With r2SCAN, we obtain for an isolated Sb impurity in tetragonal Zr8ZnN4 (space group I4/m) a Sb solution enthalpy of -1.95 eV, a solution energy of Sb at the solubility limit of -0.14 eV and a ΔV per Sb atom of 1.8 Å3. Calculations on rhombohedral Na2Sb4O11 (space group R-3c) with r2SCAN yield a density of 5.87 g/cm³, an energy relative to the most stable decomposition products of 17 meV per atom and an atomization energy per atom of 4.21 eV/atom. With the study of adsorption in HSE06 (starting from r2SCAN's structures), we obtain for the (110) face of orthorhombic GaNd3O6 (space group Cmc2_1) (remark: at this coverage) a HSE06 ΔE_ads(H) of 0.73 eV. Calculations on the (101) face of orthorhombic NiYSi (space group Pnma) with r2SCAN (remark: on (101), with the saddle 0.07 eV below the gas) yield a r²SCAN barrier height E_b for dissociative chemisorption of gaseous H2 of 0 eV.